First-principles data

At the LDA level, TiTaGe2Si2 (F222) (+1.6% biaxial strain in the (001) plane) shows a volume of 15 Å³/atom.